At the HSE12 level, tetragonal Mg2ZrLi in P4/mmm shows a density of states within about 0.2 eV of the Fermi level of 0.557 states/eV per atom and a mean Fermi velocity of 5.387 10⁵ m/s.
At the MS2 level, cubic MgLaCuGa in F-43m shows a density of states within about 0.2 eV of the Fermi level of 0.433 states/eV per atom and a mean Fermi velocity of 6.351 10⁵ m/s.
According to SCAN, cubic MgRuRhSi in F-43m has a density of states within about 0.2 eV of the Fermi level of 0.263 states/eV per atom and a mean Fermi velocity of 8.672 10⁵ m/s.
According to GGA-PBEsol, tetragonal Cu2GaSi in P4/mmm has a density of states within about 0.2 eV of the Fermi level of 0.340 states/eV per atom, a Drude plasma energy (mean over directions) of 9.242 eV, a Drude plasma energy (in the basal plane) of 9.686 eV, a Drude plasma energy (along c) of 8.283 eV, a resistivity times mean free path, ρλ (mean over directions) of 6.772 10⁻¹⁶ Ω m² and a resistivity times mean free path, ρλ (in the basal plane) of 6.104 10⁻¹⁶ Ω m².
According to HISS, orthorhombic TaW3Mo4 in Pmmm ((100) plane strained biaxially by -1.5%) has a density of states within about 0.2 eV of the Fermi level of 0.366 states/eV per atom and a mean in-plane stress, positive in tension of -10.03 GPa.
At the GGA-PBEsol level, orthorhombic Ag4ZnCuAl2 in Cmmm (using the Pd4ZnCuAl2 cell parameters) shows a density of states within about 0.2 eV of the Fermi level of 0.226 states/eV per atom.
At the HISS+SOC level, trigonal ordered Mg1.5Zn0.5PtSi in P3m1 shows a density of states within about 0.2 eV of the Fermi level of 0.172 states/eV per atom.
At the r²SCAN level, tetragonal InZr2Ti in P4/mmm shows a density of states within about 0.2 eV of the Fermi level of 0.921 states/eV per atom, a mean Fermi velocity of 2.961 10⁵ m/s, a Drude plasma energy (mean over directions) of 4.190 eV, a Drude plasma energy (in the basal plane) of 4.353 eV, a Drude plasma energy (along c) of 3.843 eV and a resistivity times mean free path, ρλ (mean over directions) of 12.06 10⁻¹⁶ Ω m².
At the optB88-vdW level, NiCoO2 in R-3m (+3.6% biaxial strain in the (0001) plane) shows a density of states within about 0.2 eV of the Fermi level of 0.403 states/eV per atom, a mean Fermi velocity of 2.339 10⁵ m/s, an energy relative to the unstrained cell of 22.27 meV/atom and a mean in-plane stress, positive in tension of 9.912 GPa.
According to r²SCAN, TiAgZn in P-6m2 (on the lattice of HfAgZn) has a density of states within about 0.2 eV of the Fermi level of 0.893 states/eV per atom and a mean Fermi velocity of 3.067 10⁵ m/s.
According to r²SCAN, tetragonal Ru2Si3 in I4/mmm (using the Ru2Al3 cell parameters) (remark: doubtful: a missing or small moment may come from starting with too little spin, or none) has a density of states within about 0.2 eV of the Fermi level of 0.843 states/eV per atom.
According to DFT-LDA, orthorhombic MoW2 in Cmme has a density of states within about 0.2 eV of the Fermi level of 0.545 states/eV per atom.
At the GGA-PBEsol level, monoclinic CuZr2 in C2/m (at a pressure of 2.5 GPa) shows a density of states within about 0.2 eV of the Fermi level of 0.976 states/eV per atom.
According to optB86b-vdW, tetragonal WVIr2 in P4/mmm has a density of states within about 0.2 eV of the Fermi level of 0.844 states/eV per atom and a mean Fermi velocity of 4.596 10⁵ m/s.
According to MS0, LiMoOsAl in F-43m (-1.2% biaxial strain in the (001) plane) has a density of states within about 0.2 eV of the Fermi level of 0.104 states/eV per atom, an energy relative to the unstrained cell of 3.616 meV/atom and a mean in-plane stress, positive in tension of -3.384 GPa.
At the HSE level, tetragonal Sm2ZnAl in P4/mmm shows a density of states within about 0.2 eV of the Fermi level of 0.619 states/eV per atom, a spin polarisation near the Fermi level of 22.75 % and a largest spin moment on one atom of 5.305 μB.
According to HSE, rhombohedral Sr2CuSi in R3m has a density of states within about 0.2 eV of the Fermi level of 0.537 states/eV per atom.
According to DFT-LDA, hexagonal BaSi2 in P6/mmm (under uniaxial strain of -1% in the [11-20] direction) has a density of states within about 0.2 eV of the Fermi level of 0.561 states/eV per atom, a mean Fermi velocity of 5.465 10⁵ m/s, an energy relative to the unstrained cell of 0.153 meV/atom and a uniaxial stress, positive in tension of -0.364 GPa.
According to LDA (VWN), tetragonal ordered Ta1.5Nb0.5W in P4/mmm has a density of states within about 0.2 eV of the Fermi level of 0.965 states/eV per atom.
At the WC level, tetragonal Mo3Cr5 in P4/mmm (remark: doubtful) shows a density of states within about 0.2 eV of the Fermi level of 0.692 states/eV per atom.
At the HSE03 level, hexagonal IrAl2 in P-62m shows a density of states within about 0.2 eV of the Fermi level of 0.197 states/eV per atom.
At the r²SCAN+SOC level, tetragonal MgCuZn2Se4 in I-42m (remark: doubtful: the average over energy may be far from the value at the Fermi level itself, and can even change the other way) shows a density of states within about 0.2 eV of the Fermi level of 0.651 states/eV per atom.
According to DFT-LDA, 2H-TaSe2 in P63/mmc has a density of states within about 0.2 eV of the Fermi level of 0.837 states/eV per atom.
According to MVS, tetragonal Ti2C in P4_2/mnm has a density of states within about 0.2 eV of the Fermi level of 0.578 states/eV per atom.